Compound  Space group  System  Method  Result
wurtzite CdSe  -  biaxial ε∥ = +1%, (101̄0) plane  PET-OMat-S (machine-learned potential)  ΔE vs. the undeformed cell 1.256 meV per atom; mean in-plane normal stress in the tension-positive convention 0.664 GPa
SrHfV₂O₈  C2/m  -1.5% axial strain in the [001] direction  vdW-DF2  ΔE vs. the undeformed cell 1.026 meV per atom; applied uniaxial stress (σ > 0 for tension) -1.211 GPa
Rb₂TlInO₄  P2/m  biaxial ε∥ = -2%, (010) plane  r²SCAN+D3(BJ)-ATM  ΔE vs. the undeformed cell 6.666 meV per atom; mean in-plane normal stress in the tension-positive convention -3.385 GPa
Mg₃BN₃  P6₃/mmc  +3% axial strain in the [11̄00] direction  mBEEF  ΔE vs. the undeformed cell 4.161 meV per atom; applied uniaxial stress (σ > 0 for tension) 3.881 GPa
CuAu-ordered GaAlN₂  P4̄m2  under +1.12% shear between [100] and [001]  PBEsol+D3(BJ)  ΔE vs. the undeformed cell 0.689 meV per atom; shear stress 1.822 GPa
LaLuY2O6  Pm  +1% uniaxial strain along [100]  r²SCAN+rVV10+SOC  ΔE vs. the undeformed cell 0.538 meV per atom; applied uniaxial stress (σ > 0 for tension) 1.242 GPa
Na2PtSe2  Cmc21  +2.4% uniaxial strain along [010], other dimensions held  DFT-LDA  ΔE vs. the undeformed cell 2.050 meV per atom; applied uniaxial stress (σ > 0 for tension) 1.233 GPa
BaSr₃SbBr₅  Imm2  biaxial ε∥ = -1.6%, (010) plane  DFT (PBEsol)  ΔE vs. the undeformed cell 3.112 meV per atom; mean in-plane normal stress in the tension-positive convention -0.878 GPa
Cd₂Hg₂ZnSe₅  R3m  biaxial ε∥ = +1.2%, (101̄0) plane  DFT-LDA  ΔE vs. the undeformed cell 1.636 meV per atom; mean in-plane normal stress in the tension-positive convention 0.818 GPa
Ca2MgN2  C2/m  -0.5% biaxial strain in the (001) plane  r2SCAN meta-GGA  ΔE vs. the undeformed cell 0.437 meV per atom; mean in-plane normal stress in the tension-positive convention -0.810 GPa
chalcopyrite MgSiAs2  I-42d  -3% biaxial strain in the (110) plane  PET-OMat-S+D3(BJ) (machine-learned potential)  ΔE vs. the undeformed cell 10.06 meV per atom; mean in-plane normal stress in the tension-positive convention -2.332 GPa
15R-SiC  -  -1.6% axial strain in the [112̄0] direction  r2SCAN meta-GGA  ΔE vs. the undeformed cell 4.245 meV per atom; applied uniaxial stress (σ > 0 for tension) -8.317 GPa
Ba₂HfZrO₆  Fm3̄m  biaxial ε∥ = -3%, (001) plane  MACE-MPA-0+D3(BJ) (machine-learned potential)  ΔE vs. the undeformed cell 32.35 meV per atom; mean in-plane normal stress in the tension-positive convention -12.40 GPa
MgCd₂HgS₄  I4̄2m  biaxial ε∥ = +0.5%, (001) plane  r2SCAN meta-GGA  ΔE vs. the undeformed cell 0.180 meV per atom; mean in-plane normal stress in the tension-positive convention 0.231 GPa
Cd₂STe  P4̄m2  +2.4% axial strain in the [100] direction  DFT-LDA  ΔE vs. the undeformed cell 2.274 meV per atom; applied uniaxial stress (σ > 0 for tension) 1.131 GPa
FrRb₂TaO₄  I4̄2m  biaxial ε∥ = -1%, (001) plane  r2SCAN meta-GGA  ΔE vs. the undeformed cell 0.627 meV per atom; mean in-plane normal stress in the tension-positive convention -0.406 GPa